DFT results

aluminum phosphide (AlP) (F4̄3m, No. 216), Al-site Ga at the (111) ISF, charge state 0
functional: PBEsol on rescaled r²SCAN geometries (VASP)
remark: not checked against measurements
E_seg at the site nearest the fault plane, negative for binding: 0.010 eV
ΔE_seg (most favorable site near the fault, negative = segregation favored): 0.001 eV

ZnTe (F-43m), Se on Te's site at the intrinsic stacking fault on (111), charge 0
functional: r²SCAN
remark: not checked against measurements
E_seg at the site nearest the fault plane, negative for binding: 0.012 eV
ΔE_seg (most favorable site near the fault, negative = segregation favored): 0.004 eV
change in fault energy per 1% of sites, estimated for a dilute random solid solution: -0.1 mJ/m²

indium nitride (InN) (P6₃mc, No. 186), Te_N at the (0001) I1 stacking fault, charge state +1
functional: PBEsol on r²SCAN geometries
remark: not checked against measurements
dopant segregation energy at the site closest to the fault plane, taken from the side of the polar fault with the lower dopant energy, negative values meaning segregation is favored: -0.016 eV
dopant segregation energy at the most favorable site near the fault, taken from the side of the polar fault with the lower dopant energy, negative values meaning segregation is favored: -0.046 eV

Si (P63/mmc), Al on Si's site at the I3 (T2) stacking fault on (0001), charge -1
functional: r²SCAN (VASP)
remark: not checked against measurements
E_seg at the site nearest the fault plane, negative for binding: 0.024 eV
ΔE_seg (most favorable site near the fault, negative = segregation favored): 0.023 eV

silicon carbide (SiC) (F4̄3m, No. 216), Ga_Si at the (111) CTB, rotation twin, q = -1
functional: HSE06 on r²SCAN geometries
remark: not checked against measurements
dopant segregation energy at the site closest to the fault plane, taken from the side of the polar fault with the lower dopant energy, negative values meaning segregation is favored: -0.018 eV

iridium (Ir) (Fm3̄m, No. 225), Ir-site Co at the energy barrier top for 1/6[112̄] shear on (111)
functional: RPBE on r²SCAN geometries
remark: not checked against measurements
E_seg at the site nearest the fault plane, negative for binding: -0.051 eV
ΔE_seg (most favorable site near the fault, negative = segregation favored): -0.026 eV

osmium (Os) (P6₃/mmc, No. 194), Ti_Os at the (0001) I2 stacking fault
functional: PBEsol on r²SCAN geometries
remark: not checked against measurements
E_seg at the site nearest the fault plane, negative for binding: -0.270 eV

Ga substituting for one Co atom at a depth of 0.9 Å in Co/Si-terminated CoSi(100), Ga moves off-site on relaxation
functional: RPBE on rescaled rev-vdW-DF2 geometries
remark: the same calculation in rev-vdW-DF2 missed its lab check on pure metals
segregation energy E_seg with respect to the same type of site at a depth of 4.3 Å (negative if this site is favoured): -1.76 eV

gallium antimonide (GaSb) (F4̄3m, No. 216), substitutional Tl on the Ga sublattice at an anti-phase boundary on (110), charge state 0
functional: r²SCAN (VASP)
remark: not checked against measurements
E_seg at the site nearest the fault plane, negative for binding: -0.072 eV

aluminum nitride (AlN) (P6₃mc, No. 186), Ge_Al at the (0001) I1 stacking fault, charge state +1
functional: r²SCAN
remark: not checked against measurements
dopant segregation energy at the site closest to the fault plane, taken from the side of the polar fault with the lower dopant energy, negative values meaning segregation is favored: 0.046 eV
dopant segregation energy at the most favorable site near the fault, taken from the side of the polar fault with the lower dopant energy, negative values meaning segregation is favored: 0.001 eV

Ru (P63/mmc), Cd on Ru's site at the top of the slip by 1/3[-12-10] on (10-10)
functional: r²SCAN
remark: not checked against measurements; the reference site may not be converged
E_seg at the site nearest the fault plane, negative for binding: -0.725 eV

AlAs (F-43m), Ge on As's site at the intrinsic stacking fault on (111), charge -1
functional: HSE06 on r²SCAN geometries
remark: not checked against measurements
dopant segregation energy at the site closest to the fault plane, taken from the side of the polar fault with the lower dopant energy, negative values meaning segregation is favored: 0.018 eV
dopant segregation energy at the most favorable site near the fault, taken from the side of the polar fault with the lower dopant energy, negative values meaning segregation is favored: -0.004 eV

C_W in WSi₂(112) (tetragonal, Si-terminated, site depth 1.2 Å), C moves off-site on relaxation
functional: r²SCAN+rVV10 on rescaled rev-vdW-DF2 geometries
remark: the same calculation in rev-vdW-DF2 missed its lab check on pure metals; a host atom moved far off its site; metastable, as a structure with a displaced host atom lies lower; reference state: metastable, as a structure with a displaced host atom lies lower
segregation energy E_seg with respect to the same type of site at a depth of 5.1 Å (negative if this site is favoured): -1.79 eV

gallium phosphide (GaP) (F4̄3m, No. 216), substitutional Sb on the Ga sublattice at an anti-phase boundary on (110), laterally displaced from the ideal structure, net charge 0 e (e > 0)
functional: PBEsol on rescaled r²SCAN geometries (VASP)
remark: not checked against measurements; the reference site may not be converged
E_seg at the site nearest the fault plane, negative for binding: -0.701 eV

gallium nitride (GaN) (P6₃mc, No. 186), Cu interstitial at an extrinsic (0001) SF, charge state +1
functional: HSE06 on r²SCAN geometries
remark: not checked against measurements
energy of segregation from the guest's lower-energy side of the polar fault to its preferred site within or next to the fault (negative when bound): -0.103 eV

aluminum (Al) (Fm3̄m, No. 225), Al-site Li at the (111) ISF
functional: RPBE on rescaled r²SCAN geometries (VASP)
remark: not checked against measurements
E_seg at the site nearest the fault plane, negative for binding: 0.002 eV